{"compound": "Ge₅Si₃", "space_group": "P3m1", "system": "pressurized to 2 GPa", "method": "PET-MAD-S 1.6 (machine-learned potential)", "lowest Γ-point phonon frequency excluding acoustic modes (imaginary reported as negative) [1/cm]": 55.55}
{"compound": "Pt₈GeSi₇", "space_group": "Pm", "method": "SevenNet-l3i5 (machine-learned potential)", "lowest Γ-point phonon frequency excluding acoustic modes (imaginary reported as negative) [1/cm]": -40.77}
{"compound": "WNi", "space_group": "R-3m", "method": "EAM (force field)", "lowest Γ-point phonon frequency excluding acoustic modes (imaginary reported as negative) [1/cm]": 101.7}
{"compound": "BaSrZr2O6", "space_group": "Amm2", "method": "rigid-ion Morse (force field)", "remark": "doubtful", "lowest Γ-point phonon frequency excluding acoustic modes (imaginary reported as negative) [1/cm]": 75.83}
{"compound": "Sb₂Se₂Te", "space_group": "R3̄m", "method": "PBE+D4", "lowest Γ-point phonon frequency excluding acoustic modes (imaginary reported as negative) [1/cm]": 60.32}
{"compound": "BaHfN2", "space_group": "R3m", "system": "+1.2% biaxial strain in the (0001) plane", "method": "GGA-PBEsol", "lowest Γ-point phonon frequency excluding acoustic modes (imaginary reported as negative) [1/cm]": 72.26, "average electronic part of the relative permittivity": 7.082}
{"compound": "MoW3", "space_group": "Fm-3m", "system": "on the lattice of Nb3Mo", "method": "MACE-MPA-0 (machine-learned potential)", "lowest Γ-point phonon frequency excluding acoustic modes (imaginary reported as negative) [1/cm]": 123.9}
{"compound": "LiCuIn2Se4", "space_group": "I-4", "system": "-3.6% biaxial strain in the (001) plane", "method": "GGA-PBE", "lowest Γ-point phonon frequency excluding acoustic modes (imaginary reported as negative) [1/cm]": 55.76}
{"compound": "L10 CoPt", "space_group": "P4/mmm", "method": "GGA-PBEsol", "lowest Γ-point phonon frequency excluding acoustic modes (imaginary reported as negative) [1/cm]": 162.3}
{"compound": "AlPS₄", "space_group": "I222", "system": "(001) biaxial strain, ε = +0.8%", "method": "DFT-LDA", "lowest Γ-point phonon frequency excluding acoustic modes (imaginary reported as negative) [1/cm]": 72.95}
{"compound": "MoCrO5S", "space_group": "Pm", "system": "-1% biaxial strain in the (001) plane", "method": "PBE+D3(BJ)", "lowest Γ-point phonon frequency excluding acoustic modes (imaginary reported as negative) [1/cm]": 35.68}
{"compound": "β-GaSe", "space_group": "P63/mmc", "system": "-0.8% biaxial strain in the (0001) plane", "method": "PET-OMat-S+D3(BJ) (machine-learned potential)", "lowest Γ-point phonon frequency excluding acoustic modes (imaginary reported as negative) [1/cm]": 18.04}